{"compound": "hexagonal YCuPb", "space_group": "P6_3mc", "system": "p-type transport", "method": "HSE06 with spin–orbit coupling", "maximum power factor divided by relaxation time at 300 K [×10¹⁰ W/(m K² s)]": 0.37, "maximum power factor divided by relaxation time at 600 K [×10¹⁰ W/(m K² s)]": 1.2, "maximum power factor divided by relaxation time at 900 K [×10¹⁰ W/(m K² s)]": 1.6}
{"compound": "GeO2N", "space_group": "Pm", "method": "r2SCAN and r2SCAN+rVV10", "high-frequency dielectric constant": 2.58, "lattice contribution to the permittivity ε_latt": 2.21, "real part of the refractive index": 1.61, "Δn": 0.147, "below-gap reflectance": 0.054, "electronic part of the polarisability (αel) [Å³ per formula unit]": 4.67}
{"compound": "trigonal AgScTe2", "space_group": "P-3m1", "system": "at 300 kelvin", "method": "r2SCAN+rVV10", "median free path of the heat carriers [nm]": 2.8, "median vg (heat carriers) [km s⁻¹]": 1.8, "median phonon scattering time for heat-carrying modes [ps]": 1.4}
{"compound": "monoclinic Ba2Ir3O10", "space_group": "C2/m", "method": "HSE06 hybrid DFT", "high-frequency dielectric constant": 8.50, "real part of the refractive index": 2.91, "Δn": 0.415, "below-gap reflectance": 0.239, "electronic part of the polarisability (αel) [Å³ per formula unit]": 33.3}